Simulation summary

Q: What does rev-vdW-DF2//r2SCAN+rVV10 give for the reaction 1/2 Br2(g) → Br(surface) on initially bare InP(110), after adsorbing 16.3 Br per nm² (1.47 nm² cell) (remark: r2SCAN+rVV10 missed its lab check on metals; a lower structure may exist; a rebuilt layer, which a real surface needn't reach)?
A: The ΔE_r averaged over coverage from 0 to this value is -1.16 eV and the average ΔE of reaction over the coverage range from 12.2 per nm² to the present coverage is -0.80 eV.

Task: estimate the RPBE//r2SCAN+rVV10 result for the reaction O(g) → O(surface) on Pd(111) + 1.3 O/nm² (adsorbed on the bare surface) (0.79 nm² surface cell) (remark: r2SCAN+rVV10 missed its lab check; its electronic state is in doubt; r2SCAN+rVV10's magnetism here may be an artefact).
Answer: ΔE_r averaged over coverage from 0 to this value -3.74 eV

Task: estimate the r2SCAN+rVV10 result for the reaction HF(g) → F(surface) + 1/2 H2(g) on initially bare Au(100), after adsorbing 8.9 F per nm² (1.34 nm² cell) (remark: this method missed its lab check; a rebuilt layer, which a real surface needn't reach).
Answer: ΔE_r averaged over coverage from 0 to this value 0.83 eV

Task: estimate the rev-vdW-DF2//r2SCAN+rVV10 result for the reaction HCl(g) → HCl(surface, split or whole) on rearranged form of amorphous Al2O3 with OH, after adsorbing 1.8 HCl per nm² (1.11 nm² cell) (remark: not checked against measurements; a rebuilt layer, which a real surface needn't reach; one patch of a glass that a learned potential made).
Answer: average ΔE of reaction over the coverage range from 0.9 per nm² to the present coverage -0.87 eV

Q: What does RPBE//r2SCAN+rVV10 give for the reaction HF(g) → F(surface) + 1/2 H2(g) on initially bare cubic TaN(100), after adsorbing 20.8 F per nm² (0.77 nm² cell) (remark: not checked against measurements; a rebuilt layer, which a real surface needn't reach; r2SCAN+rVV10's magnetism here may be an artefact; the slab may be too thin; the starting surface has a lower form)?
A: The ΔE_r averaged over coverage from 0 to this value is -1.49 eV.

Q: What does RPBE//r2SCAN+rVV10 give for the reaction N(surface) + 1/2 O2(g) → O(surface) + 1/2 N2(g) on initially bare ZrN(100) with 9.5 × 10¹⁴ N cm⁻² replaced by O (0.84 nm² surface cell) (remark: not checked against measurements)?
A: The ΔE_r averaged over coverage from 0 to this value is -1.67 eV.

Q: What does HSE06//r2SCAN+rVV10 give for the reaction S(g) → S(surface) on S-adsorbed Ge(100) (θ = 0.8 S/nm², clean starting surface: p(2×2), buckled dimers) (1.28 nm² surface cell) (remark: r2SCAN+rVV10 missed its lab check on metals)?
A: The ΔE_r averaged over coverage from 0 to this value is -3.81 eV.

Task: estimate the rev-vdW-DF2//r2SCAN+rVV10 result for the reaction 1/2 H2(g) → H(surface) on Ru(101̄0) + 17.4 H/nm² (adsorbed on the bare surface) (0.92 nm² surface cell) (remark: r2SCAN+rVV10 missed its lab check; r2SCAN+rVV10's magnetism here may be an artefact).
Answer: ΔE_r averaged over coverage from 0 to this value -0.49 eV and average ΔE of reaction over the coverage range from 13.1 per nm² to the present coverage -0.33 eV

Q: What does HSE06//r2SCAN+rVV10 give for the reaction HF(g) → HF(surface, split or whole) on hydroxylated monoclinic ZrO2(001), with 7.5 bridging OH per nm², after adsorbing 1.9 HF per nm² (1.07 nm² cell) (remark: not checked against measurements)?
A: The ΔE_r averaged over coverage from 0 to this value is -1.33 eV and the average ΔE of reaction over the coverage range from 0.9 per nm² to the present coverage is -1.37 eV.

Task: estimate the RPBE//r2SCAN+rVV10 result for the reaction F(g) → F(surface) on initially bare Ir(100), after adsorbing 6.8 F per nm² (1.18 nm² cell) (remark: r2SCAN+rVV10 missed its lab check).
Answer: ΔE_r averaged over coverage from 0 to this value -3.29 eV

Task: estimate the rev-vdW-DF2//r2SCAN+rVV10 result for the reaction S(g) → S(surface) on Nb(110) + 13.0 S/nm² (adsorbed on the bare surface) (0.92 nm² surface cell) (remark: r2SCAN+rVV10 missed its lab check; a rebuilt layer, which a real surface needn't reach).
Answer: ΔE_r averaged over coverage from 0 to this value -5.75 eV

Q: What does RPBE//r2SCAN+rVV10 give for the reaction OH(surface) + HF(g) → F(surface) + H2O(g) on Si(111) with each top Si singly capped by OH, 2.6 OH per nm² of which are replaced by F (1.15 nm² surface cell) (remark: r2SCAN+rVV10 missed its lab check on metals)?
A: The ΔE_r averaged over coverage from 0 to this value is -0.38 eV and the average ΔE of reaction over the coverage range from 0.9 per nm² to the present coverage is -0.38 eV.